Compound	Symmetry	Case	Theory	Remark	Result	measured
Pt3Bi4Te2	P31m	(0001) surface	RPA, on RPBE's structures	-	RPA adsorption energy of H 0.69 eV	-
hcp Ho	-	(0001) surface plane	r2SCAN meta-GGA	-	γ_surf 1.05 J/m2	-
BiSbSe3	R3m, no. 160	-	r2SCAN+rVV10	-	calculated density 6.69 g/cm3; formation energy with respect to competing phases 14 meV atom⁻¹; cohesive energy (E_coh) 3.04 eV atom⁻¹	-
LaPtAl	Pnma, no. 62	-	r2SCAN meta-GGA	-	calculated density 9.18 g/cm3; formation energy with respect to competing phases -21 meV atom⁻¹; cohesive energy (E_coh) 5.53 eV atom⁻¹; electronic density of states at the Fermi level N(EF) 0.42 per eV per atom	-
Sr2SnSe3	P-3m1, no. 164	-	r2SCAN meta-GGA	-	mean atomic volume 30.0 A^3/atom	-
Y4Rh3Pt9	Pm-3m, no. 221	-	r2SCAN meta-GGA	-	formation enthalpy -0.92 eV atom⁻¹	-
Hf2N	Pnnm	(121) surface	r2SCAN meta-GGA	-	E_vac − EF 3.29 eV	-
B2 IrAl	Pm-3m, no. 221	-	r2SCAN meta-GGA	-	calculated density 13.58 g/cm3; formation energy with respect to competing phases -130 meV atom⁻¹; cohesive energy (E_coh) 6.40 eV atom⁻¹; electronic density of states at the Fermi level N(EF) 0.18 per eV per atom	density 13.709 g/cm³ (X-ray)
AgF3	P21/c	-	r2SCAN meta-GGA	-	calculated density 4.80 g/cm3; formation energy with respect to competing phases 18 meV atom⁻¹; cohesive energy (E_coh) 2.52 eV atom⁻¹	-
Pt2Ge	I4/mmm, no. 139	(001) surface plane, slab: large	r2SCAN meta-GGA	-	r²SCAN adsorption energy of O 1.66 eV; r2SCAN-calculated adsorption energy E_ads for OH -0.35 eV; E_ads(O) − E_ads(OH) (r²SCAN) 2.02 eV	-
Lu3Mg2GaHf2O12	I4_1/acd, no. 142	(101) surface plane	r2SCAN meta-GGA	may be polar	γ_surf 1.68 J/m2	-
CdIn4As4Te	P-3m1, no. 164	-	r2SCAN+rVV10	-	mean atomic volume 29.1 A^3/atom	-
LiNiSn	P2_1/m, no. 11	(001) surface plane, no spin	r2SCAN meta-GGA	-	E_vac − EF 3.61 eV	-
Tc5CoGe2	Amm2, no. 38	-	r2SCAN meta-GGA	-	mean atomic volume 13.9 A^3/atom	-
CsCo3Ge4	R-3m, no. 166	-	r2SCAN+rVV10	-	magnetic moment 0.00 μB/atom	-
Ga2P2HCl	Pmn2_1, no. 31	(010) surface plane	r2SCAN+rVV10	-	depth of the valence band maximum below the vacuum level in semilocal DFT 6.66 eV; electron affinity (semilocal DFT) 4.33 eV	-
Ti3CH2	R3m, no. 160	-	r2SCAN meta-GGA	-	shear modulus G 103 GPa; elastic modulus (E) 255 GPa	-
HfZr2Pd2	P4/nmm	-	r2SCAN meta-GGA	-	mean atomic volume 19.2 A^3/atom	-
Y2Al2C3	R-3m, no. 166	neutral aluminum vacancy	r2SCAN meta-GGA	-	total magnetic moment change ΔM upon vacancy formation -2.72 μB	-
Cr2GeO6	P42/mnm	(110) surface	r2SCAN meta-GGA	-	E_vac − EF 6.49 eV	-
KGaSe2	C2/c, no. 15	-	the study of doping limits (r2SCAN+rVV10, against HSE06's band edges)	-	p-type doping limit relative to the valence band maximum -0.03 eV; CBM energy minus n-type Fermi-level pinning energy 0.36 eV; larger of the doping-limit offsets EC − E_lim(n) and E_lim(p) − EV 0.36 eV	-
CsGaSe2	C2/c	carriers: holes	PBEsol, with HSE06's band energies	-	hole mobility along the highest-mobility axis (full matrix elements) 2 cm²/(V s); hole weighted mobility μw (mobility × DOS mass^(3/2)) 12 cm²/(V s); momentum relaxation time τm for holes 2 fs; magnitude of the Seebeck coefficient at a hole concentration of 10¹⁸ cm⁻³ in that model 680 μV K⁻¹; hole density-of-states effective mass (HSE06 bands) 4.18 m₀	-
Bi2Ge2O7	Fd-3m	(211) surface	r2SCAN meta-GGA	-	IP 5.89 eV	-
Co9Ge2Si	Immm, no. 71	-	r2SCAN meta-GGA	-	formation enthalpy -0.09 eV atom⁻¹	-